DFT results

interstitial H at the Σ5 (310)[001] symmetric tilt grain boundary in fcc Cu (one H atom per 0.20 nm² of boundary, pulled along its normal at 0 K with the lateral lattice held, 40-site bicrystal 3.6 Å across at its narrowest with boundaries 12 Å apart) was studied in RPBE (remark: not checked against measurements), where its relative difference in ideal tensile strength (segregated minus clean boundary) equals -12.2 %.
Within GGA-PBEsol, interstitial O at the (11-21)[1-100] symmetric tilt grain boundary in hcp Ti (36-site bicrystal (narrowest width 5.1 Å, GBs 13 Å apart) with one O per 0.25 nm² of GB, stretched normal to the GB plane at 0 K with the lateral cell vectors frozen) (remark: not checked against measurements; a lower structure of the boundary may exist; the cell's two boundaries interact; the boundary hardly binds this guest, so it's unlikely to reach this coverage; the boundary with O rearranged before its highest stress; the clean boundary gave way in part first, so it may depend much on the loading steps; too small to tell from the scatter between runs) is found to have a relative difference in ideal tensile strength (segregated minus clean boundary) of -3.4 %.